First-principles data

- nickel monosilicide (Pnma), Alᵢ migration, lattice parameters b < a < c: PBEsol on r²SCAN geometries (remark: not checked against measurements) Em along [010] 1.57 eV, Em in the (100) plane 1.91 eV, migration barrier in all three dimensions 1.91 eV, E_sol of Al at the highest saddle point (μ_Al = E_bulk) 3.78 eV, ΔE (true interstitial − most stable form, on a host atom's site) 0.75 eV, diffusion barrier between interstitial sites, excluding paths that rest on a host atom's site 1.16 eV
- charge-compensated wurtzite Al₀.₆₇Sc₀.₃₃N with 2.08% of the cation sites and 2.08% of the N sites vacant, unstressed, one Al₃₁Sc₁₆N₄₇ SQS, uniform polarity inversion across the flat-layer hexagonal state: DFT-r2SCAN Ps along c (ΔP/2) 98.3 μC cm⁻²
- one CO molecule on free-standing monolayer h-BN with a ten-atom hole (two fused rings) whose 8 rim atoms each carry one H, the relaxed defect's two sides differ, and one is called the upper: r²SCAN+rVV10 ZPE correction (permeation TS minus free-gas reference) 0.024 eV
- free-standing (-111) slab of monoclinic (P21/c) HfO₂ with 6 cation layers, bare, doped with 1 Zr for Hf per 44 Å² cell, dopants in the outermost cation layer: r²SCAN on r²SCAN+rVV10 geometries (remark: the same calculation in r2SCAN+rVV10 missed its lab check) segregation energy from the film's middle (negative if favorable) -0.151 eV per Zr